First-principles data

At the RPBE + harmonic transition-state theory on rescaled r²SCAN geometries and vibrations level, F migration by the interstitial mechanism in VSi2 (P6222) (in the fastest direction, along [001], under 1 bar of F2, as if the solution stayed dilute and no compound formed) (remark: not checked against measurements; reaching this path from the most stable site may cost more) shows a log10 permeability in atoms/(m·s) at 100 °C of -12.6, a log10 permeability in atoms/(m·s) at 400 °C of 1.1 and a log10 permeability in atoms/(m·s) at 800 °C of 7.4.
According to r²SCAN + harmonic transition-state theory, N interstitial migration in NbC (Fm-3m) (NH3 and H2 partial pressures of 1 bar each, dilute-solution approximation, compound formation neglected) (remark: not checked against measurements; the defect's cell may have distorted, which slightly raises its energy; the barrier differs much at the rougher settings that chose the path) has a log10 permeability in atoms/(m·s) at 100 °C of -48.6, a log10 permeability in atoms/(m·s) at 400 °C of -16.3 and a log10 permeability in atoms/(m·s) at 800 °C of -1.1.
According to r²SCAN+rVV10 + harmonic transition-state theory on rescaled r²SCAN geometries and vibrations, C interstitial migration in ZrB2 (P6/mmm) (C displacing B from its site, fast in-plane direction in (001), CH4 and H2 each at 1 bar, dilute, no compound formed) (remark: not checked against measurements) has a log10 permeability in atoms/(m·s) at 100 °C of -62.4, a log10 permeability in atoms/(m·s) at 400 °C of -22.1 and a log10 permeability in atoms/(m·s) at 800 °C of -3.1.
According to r²SCAN+rVV10 + harmonic transition-state theory on rescaled r²SCAN geometries and vibrations, C migration by the interstitial mechanism in Re (P63/mmc) (in the fastest direction, within the (001) plane, under 1 bar each of CH4 and H2, as if the solution stayed dilute and no compound formed) (remark: the same calculation in r2SCAN missed its lab check on diffusivities) has a log10 permeability in atoms/(m·s) at 100 °C of -19.1 and a log10 permeability in atoms/(m·s) at 400 °C of 1.9.
At the r²SCAN + harmonic transition-state theory level, Br migration by the interstitial mechanism in IrAl (Pm-3m) (under 1 bar of Br2, as if the solution stayed dilute and no compound formed) (remark: not checked against measurements; the real crystal is probably full of vacancies, unlike this ideal one; the small cell strains the interstitial, raising its energy; the small cell strains the saddle, raising its energy) shows a log10 permeability in atoms/(m·s) at 100 °C of -147.5, a log10 permeability in atoms/(m·s) at 400 °C of -74.1 and a log10 permeability in atoms/(m·s) at 800 °C of -39.9.
According to RPBE + harmonic transition-state theory on rescaled r²SCAN geometries and vibrations, O interstitial migration in TiC (Fm-3m) (O replacing C at rest, the C atom kicked out, gas reference H2O and H2 at 1 bar each, dilute, no compounds formed) (remark: not checked against measurements; a lower path may have been missed) has a log10 permeability in atoms/(m·s) at 100 °C of -55.7, a log10 permeability in atoms/(m·s) at 400 °C of -22.0 and a log10 permeability in atoms/(m·s) at 800 °C of -6.3.
At the PBEsol + harmonic transition-state theory on rescaled r²SCAN geometries and vibrations level, N interstitial migration in Ni3Al (Pm-3m) (NH3 and H2 partial pressures of 1 bar each, dilute-solution approximation, compound formation neglected) (remark: not checked against measurements; run without spin, though r2SCAN would give the crystal moments; beyond the dilute limit, so only a formal value) shows a log10 permeability in atoms/(m·s) at 400 °C of 3.6 and a log10 permeability in atoms/(m·s) at 800 °C of 11.5.
According to r²SCAN+rVV10 + harmonic transition-state theory on rescaled r²SCAN geometries and vibrations, P interstitial migration in MoSi2 (I4/mmm) (phosphorus substitutes for and ejects a lattice silicon atom during migration, along [001], where diffusion is fastest, exposed to PH3 and H2 at 1 bar each, hypothetical dilute solid solution with no compound formed) (remark: not checked against measurements) has a log10 permeability in atoms/(m·s) at 100 °C of -68.7, a log10 permeability in atoms/(m·s) at 400 °C of -27.5 and a log10 permeability in atoms/(m·s) at 800 °C of -8.2.
According to r²SCAN + harmonic transition-state theory on rescaled RPBE geometries and vibrations, P interstitial migration in Ni (Fm-3m) (ferromagnetic state, at 1 bar PH3 and 1 bar H2, dilute-solution approximation, ignoring compound formation) (remark: not checked against measurements; this functional tends to overestimate metals' moments) has a log10 permeability in atoms/(m·s) at 100 °C of -14.8, a log10 permeability in atoms/(m·s) at 400 °C of 2.4 and a log10 permeability in atoms/(m·s) at 800 °C of 10.6.
At the r²SCAN + harmonic transition-state theory level, O interstitial migration in NbB2 (P6/mmm) (fastest diffusion direction, in the (001) plane, p(H2O) = p(H2) = 1 bar, assuming a dilute solution and no compound formation) (remark: not checked against measurements; the real crystal is probably full of vacancies, unlike this ideal one) shows a log10 permeability in atoms/(m·s) at 100 °C of -46.9, a log10 permeability in atoms/(m·s) at 400 °C of -17.1 and a log10 permeability in atoms/(m·s) at 800 °C of -3.2.
At the r²SCAN + harmonic transition-state theory level, Br migration by the interstitial mechanism in Mo3Si (Pm-3n) (under 1 bar each of HBr and H2, as if the solution stayed dilute and no compound formed) (remark: not checked against measurements; the small cell strains the interstitial, raising its energy; the small cell strains the saddle, raising its energy) shows a log10 permeability in atoms/(m·s) at 100 °C of -129.1, a log10 permeability in atoms/(m·s) at 400 °C of -64.2 and a log10 permeability in atoms/(m·s) at 800 °C of -34.0.
According to r²SCAN + harmonic transition-state theory, P interstitial migration in TiSi (Pnma) (fastest direction: [010], at 1 bar PH3 and 1 bar H2, dilute limit, compound formation neglected) (remark: not checked against measurements) has a log10 permeability in atoms/(m·s) at 100 °C of -37.4, a log10 permeability in atoms/(m·s) at 400 °C of -10.7 and a log10 permeability in atoms/(m·s) at 800 °C of 1.8.
At the PBEsol + harmonic transition-state theory on rescaled r²SCAN geometries and vibrations level, C interstitial migration in Ta (P4_2/mnm) (fastest diffusion direction, nearly isotropic, p(CH4) = p(H2) = 1 bar, assuming a dilute solution and no compound formation) (remark: the same calculation in r2SCAN missed its lab check on diffusivities; beyond the dilute limit, so only a formal value) shows a log10 permeability in atoms/(m·s) at 100 °C of 11.4, a log10 permeability in atoms/(m·s) at 400 °C of 18.7 and a log10 permeability in atoms/(m·s) at 800 °C of 22.2.
According to r²SCAN + harmonic transition-state theory, Cl migration by the interstitial mechanism in Ni3Si (Pm-3m) (under 1 bar each of HCl and H2, as if the solution stayed dilute and no compound formed) (remark: not checked against measurements; the small cell strains the interstitial, raising its energy; the small cell strains the saddle, raising its energy; reaching this path from the most stable site may cost more) has a log10 permeability in atoms/(m·s) at 100 °C of -86.6, a log10 permeability in atoms/(m·s) at 400 °C of -40.3 and a log10 permeability in atoms/(m·s) at 800 °C of -18.8.
At the r²SCAN+rVV10 + harmonic transition-state theory on rescaled r²SCAN geometries and vibrations level, O interstitial migration in Nb4N3 (I4/mmm) (O on the N site with that N atom displaced, fastest direction, in the (001) plane, 1 bar O2, dilute limit, no compound formation) (remark: not checked against measurements; the lowest interstitial has a host atom off its site, which may take a high barrier to reach; in the undisturbed crystal it would dissolve less, bind to vacancies more strongly and perhaps move faster; one saddle of the network is mostly a move of host atoms, with an assumed prefactor; a lower path may have been missed; reaching this path from the most stable site may cost more; beyond the dilute limit, so only a formal value) shows a log10 permeability in atoms/(m·s) at 100 °C of 9.3, a log10 permeability in atoms/(m·s) at 400 °C of 13.2 and a log10 permeability in atoms/(m·s) at 800 °C of 15.0.
At the RPBE + harmonic transition-state theory on rescaled r²SCAN geometries and vibrations level, Cl interstitial migration in HfN (Fm-3m) (Cl replacing N at rest, the N atom kicked out, gas reference HCl and H2 at 1 bar each, dilute, no compounds formed) (remark: not checked against measurements; the small cell strains the interstitial, raising its energy; the small cell strains the saddle, raising its energy) shows a log10 permeability in atoms/(m·s) at 100 °C of -119.4, a log10 permeability in atoms/(m·s) at 400 °C of -58.6 and a log10 permeability in atoms/(m·s) at 800 °C of -30.4.
At the r²SCAN + harmonic transition-state theory level, C interstitial migration in Ta2N (P-31m) (C replacing N at rest, the N atom expelled, fastest in-plane direction of (001), 1 bar CH4 + 1 bar H2, ideal dilute solution, no compound phase) (remark: not checked against measurements; the lowest interstitial has a host atom off its site, which may take a high barrier to reach; in the undisturbed crystal it would dissolve less, bind to vacancies more strongly and perhaps move faster; reaching this path from the most stable site may cost more; beyond the dilute limit, so only a formal value) shows a log10 permeability in atoms/(m·s) at 400 °C of -1.6 and a log10 permeability in atoms/(m·s) at 800 °C of 9.2.
At the PBEsol + harmonic transition-state theory on rescaled r²SCAN geometries and vibrations level, F interstitial migration in WSi2 (I4/mmm) (1 bar F2 atmosphere, fastest transport direction, lying in the (001) plane, ideal dilute solution assumed, compound formation excluded) (remark: not checked against measurements) shows a log10 permeability in atoms/(m·s) at 100 °C of -25.4, a log10 permeability in atoms/(m·s) at 400 °C of -6.1 and a log10 permeability in atoms/(m·s) at 800 °C of 3.0.
According to PBEsol + harmonic transition-state theory on rescaled r²SCAN geometries and vibrations, He interstitial migration in Mo3Al (Pm-3n) (exposed to helium at 1 bar, assuming the solute remains dilute and no compound precipitates) (remark: not checked against measurements) has a log10 permeability in atoms/(m·s) at 100 °C of -53.1, a log10 permeability in atoms/(m·s) at 400 °C of -22.3 and a log10 permeability in atoms/(m·s) at 800 °C of -7.9.
According to PBEsol + harmonic transition-state theory on rescaled r²SCAN geometries and vibrations, B interstitial migration in NbSi2 (P6_222) (fastest diffusion direction, in the (001) plane, p(B2H6) = p(H2) = 1 bar, assuming a dilute solution and no compound formation) (remark: not checked against measurements) has a log10 permeability in atoms/(m·s) at 100 °C of -13.0.
According to r²SCAN+rVV10 + harmonic transition-state theory on rescaled r²SCAN geometries and vibrations, N migration by the interstitial mechanism in RuO2 (P42/mnm) (at rest N takes a site of O and pushes that atom out, under 1 bar of N2, as if the solution stayed dilute and no compound formed) (remark: not checked against measurements; run without spin, though r2SCAN would give the crystal moments) has a log10 permeability in atoms/(m·s) at 100 °C of -51.3, a log10 permeability in atoms/(m·s) at 400 °C of -20.2 and a log10 permeability in atoms/(m·s) at 800 °C of -5.7.
According to r²SCAN+rVV10 + harmonic transition-state theory on rescaled r²SCAN geometries and vibrations, Cl interstitial migration in Ti2N (P4_2/mnm) (parallel to [001], the direction of highest diffusivity, in 1 bar HCl + 1 bar H2, treated as a dilute solid solution with no compound phases, at equilibrium Cl replaces one N and pushes it off its site) (remark: not checked against measurements; the lowest interstitial has a host atom off its site, which may take a high barrier to reach; in the undisturbed crystal it would dissolve less, bind to vacancies more strongly and perhaps move faster; one saddle of the network is mostly a move of host atoms, with an assumed prefactor; reaching this path from the most stable site may cost more) has a log10 permeability in atoms/(m·s) at 100 °C of -18.6, a log10 permeability in atoms/(m·s) at 400 °C of -2.9 and a log10 permeability in atoms/(m·s) at 800 °C of 4.4.
According to r²SCAN + harmonic transition-state theory, Br migration by the interstitial mechanism in TaN (P-6m2) (at rest Br takes a site of N and pushes that atom out, in the fastest direction, along [001], under 1 bar each of HBr and H2, as if the solution stayed dilute and no compound formed) (remark: not checked against measurements; the small cell strains the interstitial, raising its energy; the small cell strains the saddle, raising its energy; a lower path may have been missed; reaching this path from the most stable site may cost more) has a log10 permeability in atoms/(m·s) at 100 °C of -223.0, a log10 permeability in atoms/(m·s) at 400 °C of -116.0 and a log10 permeability in atoms/(m·s) at 800 °C of -66.5.
At the r²SCAN + harmonic transition-state theory level, C interstitial migration in TaSi2 (P6_222) (fastest direction: [001], at 1 bar CH4 and 1 bar H2, dilute limit, compound formation neglected) (remark: not checked against measurements) shows a log10 permeability in atoms/(m·s) at 100 °C of -42.6, a log10 permeability in atoms/(m·s) at 400 °C of -11.2 and a log10 permeability in atoms/(m·s) at 800 °C of 3.6.
At the PBEsol + harmonic transition-state theory on rescaled r²SCAN geometries and vibrations level, I interstitial migration in Pd (Fm-3m) (HI and H2 partial pressures of 1 bar each, dilute-solution approximation, compound formation neglected) (remark: not checked against measurements; run without spin, though r2SCAN would give the crystal moments; the small cell strains the interstitial, raising its energy; the small cell strains the saddle, raising its energy; one saddle of the network is mostly a move of host atoms, with an assumed prefactor) shows a log10 permeability in atoms/(m·s) at 100 °C of -52.2, a log10 permeability in atoms/(m·s) at 400 °C of -20.9 and a log10 permeability in atoms/(m·s) at 800 °C of -6.3.
According to RPBE + harmonic transition-state theory on rescaled r²SCAN geometries and vibrations, I interstitial migration in CoSi (P2_13) (ground state I on a Si site with the Si atom pushed out, 1 bar I2, dilute limit, no compound formation) (remark: not checked against measurements; the small cell strains the interstitial, raising its energy; the small cell strains the saddle, raising its energy; one saddle of the network is mostly a move of host atoms, with an assumed prefactor) has a log10 permeability in atoms/(m·s) at 100 °C of -167.7, a log10 permeability in atoms/(m·s) at 400 °C of -85.8 and a log10 permeability in atoms/(m·s) at 800 °C of -47.8.
According to PBEsol + harmonic transition-state theory on rescaled r²SCAN geometries and vibrations, N migration by the interstitial mechanism in Ni2Al3 (P-3m1) (in the fastest direction, within the (001) plane, under 1 bar each of NH3 and H2, as if the solution stayed dilute and no compound formed) (remark: not checked against measurements; the lowest interstitial has a host atom off its site, which may take a high barrier to reach; in the undisturbed crystal it would dissolve less, bind to vacancies more strongly and perhaps move faster; the barrier within one plane is at rougher settings; one hop wasn't confirmed by a DFT saddle, so a barrier may be higher; reaching this path from the most stable site may cost more) has a log10 permeability in atoms/(m·s) at 100 °C of -5.3, a log10 permeability in atoms/(m·s) at 400 °C of 7.3 and a log10 permeability in atoms/(m·s) at 800 °C of 13.4.
At the r²SCAN+rVV10 + harmonic transition-state theory on rescaled r²SCAN geometries and vibrations level, Cl migration by the interstitial mechanism in RhSi (Pnma) (at rest Cl takes a site of Si and pushes that atom out, in the fastest direction, along [010], under 1 bar of Cl2, as if the solution stayed dilute and no compound formed) (remark: not checked against measurements; the small cell strains the saddle, raising its energy; one hop wasn't confirmed by a DFT saddle, so a barrier may be higher) shows a log10 permeability in atoms/(m·s) at 100 °C of -65.3, a log10 permeability in atoms/(m·s) at 400 °C of -28.3 and a log10 permeability in atoms/(m·s) at 800 °C of -11.1.
According to r²SCAN+rVV10 + harmonic transition-state theory on rescaled r²SCAN geometries and vibrations, B interstitial migration in Ti2AlN (P6_3/mmc) (fastest diffusion direction, in the (001) plane, p(B2H6) = p(H2) = 1 bar, assuming a dilute solution and no compound formation) (remark: not checked against measurements; beyond the dilute limit, so only a formal value) has a log10 permeability in atoms/(m·s) at 400 °C of 13.9 and a log10 permeability in atoms/(m·s) at 800 °C of 19.0.